[rev-vdW-DF2//r2SCAN+rVV10] Ru(0001) (clean surface), reaction HfCl4 → HfCl3* + Cl* at a full inhibitor layer of ethanol (bound by EtOH → C2H5O* + ½ H2; 5.7 per nm²), 1.57 nm² cell (remark: not checked against measurements; a higher saddle may lie on the way; from a constrained structure, not a true saddle; the inhibitors move aside, over an unknown barrier; the top may be a constrained point on the way into the layer): transition-state energy (relative to the separated reactants) = 0.29 eV, shift of the transition-state energy by the inhibitor (inhibited less uninhibited surface, each at its best site) = 2.61 eV
[rev-vdW-DF2 on r2SCAN+rVV10 geometries] ordinary-density a-SiO₂ constructed with a bond-switching algorithm, reaction Si-O + HF → Si-F + H-O of one molecule with one Si-O bond, at one 1.62 Å bond picked for a low transition state, with the attacked Si bonded to 4 O, and the leaving O to 2 Si at an angle of 122° to the bond (remark: barely checked against measurements; the glass is a bond-switching model; probably about 0.2 eV too low, to judge by coupled cluster on molecules; the attacked bond doesn't fully break): transition-state energy (relative to the free gas and the empty glass) = 0.19 eV, activation barrier (from the molecule's lowest state beside the bond) = 0.57 eV
[optB88-vdW//r2SCAN+rVV10] amorphous HfO₂ with 6.7 OH/nm², reaction O-H* + HfCl4 → O-HfCl3* + HCl at a full inhibitor layer of butylphosphonic acid (bound by BuPO3H2 + OH* → PC4H10O3* + H2O; 3.3 per nm²), less one molecule per cell,, 1.19 nm² cell (remark: not checked against measurements; an unconfirmed saddle; one patch of a glass that a learned potential made): transition-state energy (relative to the separated reactants) = -1.53 eV, activation barrier (from the adsorbed state) = 0.30 eV, shift of the transition-state energy by the inhibitor (inhibited less uninhibited surface, each at its best site) = -0.04 eV
[HSE06-D3(BJ)//r2SCAN+rVV10] amorphous Al₂O₃ with 7.2 OH/nm², reaction [C4H9O3P]H* + MoOCl4 → [C4H9O3P]MoOCl3* + HCl at a full inhibitor layer of butylphosphonic acid (bound by BuPO3H2 + OH* → PC4H10O3* + H2O; 5.4 per nm²), 1.11 nm² cell (remark: not checked against measurements; from a constrained structure, not a true saddle; one patch of a glass that a learned potential made; the reference layer relaxed to a lower form; the slab has a lower form; the true top may be higher): transition-state energy (relative to the separated reactants) = 1.00 eV, activation barrier (from the adsorbed state) = 1.58 eV
[optB88-vdW//r2SCAN+rVV10] Cu(111) (clean surface), reaction HfCp(NMe2)3 → C11H22HfN3* + H* (by C-H scission; HfCp(NMe2)3 = (cyclopentadienyl)tris(dimethylamido)hafnium) at a full inhibitor layer of pyridine (bound by pyridine → C5H4N* + ½ H2; 4.7 per nm²), less one molecule per cell,, 1.48 nm² cell (remark: not checked against measurements): transition-state energy (relative to the separated reactants) = 0.56 eV, activation barrier (from the adsorbed state) = 1.67 eV, shift of the transition-state energy by the inhibitor (inhibited less uninhibited surface, each at its best site) = 1.09 eV
[optB88-vdW//r2SCAN+rVV10] W(110) (clean surface), reaction Hf(MeCp)2Me(OMe) → C14H19HfO* + H* (by C-H scission; Hf(MeCp)2Me(OMe) = methoxo(methyl)bis(methylcyclopentadienyl)hafnium) at a full inhibitor layer of butylphosphonic acid (bound by BuPO3H2 → PC4H10O3* + ½ H2; 5.4 per nm²), less one molecule per cell,, 1.48 nm² cell (remark: not checked against measurements; from a constrained structure, not a true saddle; the reference layer relaxed to a lower form): transition-state energy (relative to the separated reactants) = 3.85 eV, activation barrier (from the adsorbed state) = 4.71 eV, shift of the transition-state energy by the inhibitor (inhibited less uninhibited surface, each at its best site) = 6.08 eV
[r2SCAN on r2SCAN+rVV10 geometries] carbon-doped oxide (SiCOH) with one CH3 per Si (amorphous Si₂₂C₂₂O₃₃H₆₆ model), reaction Si-CH3 + H2O → Si-OH + CH4 of one molecule with one Si-CH3 bond, lowest found in a search over such bonds (remark: barely checked against measurements; the glass is a bond-switching model; probably about 0.2 eV too low, to judge by coupled cluster on molecules): transition-state energy (relative to the free gas and the empty glass) = 1.64 eV
[optB88-vdW//r2SCAN+rVV10] amorphous Si₃N₄ with 4.3 NH₂ and 4.3 NH per 100 Å² of surface, reaction [CH3O3S]* + Ru(tmm)(CO)3 → [CH3O3S]Ru(tmm)(CO)2* + CO (Ru(tmm)(CO)3 = tricarbonyl(trimethylenemethane)ruthenium) at a full inhibitor layer of methanesulfonic acid (bound by MeSO3H + NH2* → CH3SO3* + NH3; 3.4 per nm²), 1.16 nm² cell (remark: not checked against measurements; an unconfirmed saddle; its edge-sharing tetrahedra may be unusually reactive; one patch of a glass that a learned potential made; the slab has a lower form): transition-state energy (relative to the separated reactants) = 1.08 eV, activation barrier (from the adsorbed state) = 1.89 eV
[HSE06-D3(BJ)//r2SCAN+rVV10] amorphous Ta₂O₅ with 4.7 OH/nm², reaction MoCl5 → MoCl4* + Cl* at a full inhibitor layer of ethanol (bound by EtOH + OH* → C2H5O* + H2O; 4.7 per nm²), 1.27 nm² cell (remark: not checked against measurements; an unconfirmed saddle; one patch of a glass that a learned potential made; the slab has a lower form): transition-state energy (relative to the separated reactants) = -0.36 eV, activation barrier (from the adsorbed state) = 0.31 eV
[rev-vdW-DF2//r2SCAN+rVV10] Cu₂O(100) model of the Cu native oxide, with 5.6 bridging OH sites per nm², reaction [C4H9S]* + HfCl4 → Cl* + [C4H9S]HfCl3 at a full inhibitor layer of butanethiol (bound by BuSH + OH* → C4H9S* + H2O; 5.6 per nm²), 1.43 nm² cell (remark: not checked against measurements; from a constrained structure, not a true saddle): transition-state energy (relative to the separated reactants) = 3.70 eV, activation barrier (from the adsorbed state) = 3.98 eV
[r2SCAN+rVV10] bare TiN(100), reaction MoF6 → MoF5* + F* at a full inhibitor layer of aniline (bound by aniline → C6H6N* + ½ H2; 4.5 per nm²), less one molecule per cell,, 1.78 nm² cell (remark: not checked against measurements; from a constrained structure, not a true saddle; the top may be a constrained point on the way into the layer): transition-state energy (relative to the separated reactants) = -1.51 eV, shift of the transition-state energy by the inhibitor (inhibited less uninhibited surface, each at its best site) = 3.05 eV
[optB88-vdW//r2SCAN+rVV10] amorphous MoO₃ with an OH density of 4.1 nm⁻², as a model of native Mo oxide, reaction O-H* + MoO2Cl2 → O-MoO2Cl* + HCl at a full inhibitor layer of 3-hexyne (bound by hexyne + H* → C6H11*; 2.7 per nm²), less one molecule per cell,, 1.46 nm² cell (remark: not checked against measurements; from a constrained structure, not a true saddle; one patch of a glass that a learned potential made; the products lie above the transition state): transition-state energy (relative to the separated reactants) = -0.05 eV, shift of the transition-state energy by the inhibitor (inhibited less uninhibited surface, each at its best site) = -0.05 eV
[rev-vdW-DF2 on r2SCAN+rVV10 geometries] a-SiCN:H with 39 at.% H (modeled as Si₃₆N₂₂C₂₈H₅₄), reaction Si-C + HF → Si-F + H-C of one molecule with one Si-C bond, at one 1.89 Å bond picked as typical, with the attacked Si bonded to 3 N and 1 C, and the leaving C to 2 H and 2 Si at angles of 107°, 110° and 115° to the bond (remark: barely checked against measurements; the glass is a bond-switching model; probably about 0.2 eV too low, to judge by coupled cluster on molecules): transition-state energy (relative to the free gas and the empty glass) = 1.68 eV, activation barrier (from the molecule's lowest state beside the bond) = 2.04 eV
[PBE0-D3(BJ) on r2SCAN+rVV10 geometries] organosilicate glass (SiCOH) with CH2 as a quarter of its bridges (modelled as Si32C16O48H32), reaction Si-O + H2O → Si-OH + H-O of one molecule with one Si-O bond, at one 1.63 Å bond picked as typical, with the attacked Si bonded to 2 O and 2 C, and the leaving O to 2 Si at an angle of 145° to the bond (remark: barely checked against measurements; the glass is a bond-switching model; probably about 0.2 eV too low, to judge by coupled cluster on molecules): transition-state energy (relative to the free gas and the empty glass) = 1.50 eV, activation barrier (from the molecule's lowest state beside the bond) = 2.01 eV
[r2SCAN+rVV10] hydrogenated amorphous silicon carbide (SiC:H) with 42% H (modelled as Si40C44H60), reaction Si-Si + H2O → Si-OH + H-Si of one molecule with one Si-Si bond, at one 2.41 Å bond picked as typical, with the attacked Si bonded to 3 C and 1 Si, and the leaving Si to 3 C and 1 Si at angles of 100°, 104° and 118° to the bond (remark: barely checked against measurements; the glass is a bond-switching model; probably about 0.2 eV too low, to judge by coupled cluster on molecules; the highest of 2 saddles): transition-state energy (relative to the free gas and the empty glass) = 2.56 eV, activation barrier (from the molecule's lowest state beside the bond) = 2.58 eV
[PBE0-D3(BJ) on r2SCAN+rVV10 geometries] non-crystalline Hf₂Si₂O₅N₂, reaction Si-O + H2O → Si-OH + H-O of one molecule with one Si-O bond, at one 1.59 Å bond picked as typical, with the attacked Si bonded to 4 O, and the leaving O to 1 Si and 1 Hf at an angle of 129° to the bond (remark: barely checked against measurements; a learned potential made the glass; probably about 0.2 eV too low, to judge by coupled cluster on molecules; the search is unsure in glasses with a metal; the attacked bond doesn't fully break): transition-state energy (relative to the free gas and the empty glass) = 2.02 eV
[HSE06-D3(BJ)//r2SCAN+rVV10] amorphous TiO₂ with 4.1 OH/nm², reaction O-H* + HfCl4 → O-HfCl3* + HCl at a full inhibitor layer of acetic acid (bound by AcOH + OH* → C2H3O2* + H2O; 4.1 per nm²), less one molecule per cell,, 1.46 nm² cell (remark: not checked against measurements; one patch of a glass that a learned potential made): transition-state energy (relative to the separated reactants) = -0.78 eV, activation barrier (from the adsorbed state) = 0.57 eV, shift of the transition-state energy by the inhibitor (inhibited less uninhibited surface, each at its best site) = 0.89 eV, reaction energy (from the separated reactants to the adsorbed products) = -0.94 eV, reaction energy (from the separated reactants to the separated products) = -0.60 eV
[r2SCAN on r2SCAN+rVV10 geometries] low-k organosilicate glass (SiCOH) with a 2:3 CH3:Si ratio (Si₂₇C₁₈O₄₅H₅₄ supercell), reaction Si-O + HF → Si-F + H-O of one molecule with one Si-O bond, at one 1.63 Å bond picked for a low transition state, with the attacked Si bonded to 3 O and 1 C, and the leaving O to 2 Si at an angle of 134° to the bond (remark: barely checked against measurements; the glass is a bond-switching model; probably about 0.2 eV too low, to judge by coupled cluster on molecules; the highest of 2 saddles): transition-state energy (relative to the free gas and the empty glass) = 0.69 eV, activation barrier (from the molecule's lowest state beside the bond) = 1.01 eV
[ωB97M-V//r2SCAN+rVV10] hydroxylated m-ZrO₂(-111) with 4.5 × 10¹⁴ bridging OH/cm², reaction O-[C3H9Si]* + MoO2Cl2 → O-MoO2Cl* + [C3H9Si]Cl at a full inhibitor layer of (dimethylamino)trimethylsilane (bound by SiMe3(NMe2) + H* → SiC3H9* + C2H7N; 3.0 per nm²), less one molecule per cell,, 1.33 nm² cell (remark: not checked against measurements): transition-state energy (relative to the separated reactants) = -0.60 eV, activation barrier (from the adsorbed state) = 1.34 eV, reaction energy (from the separated reactants to the adsorbed products) = -2.14 eV, reaction energy (from the separated reactants to the separated products) = -1.14 eV